Calculated properties

RPBE predicts that NdTm4OsTe4 [Cm] (compare: mixture) (remark: 4f moments left out) has a RPBE max. site moment of 0.02 μ_B.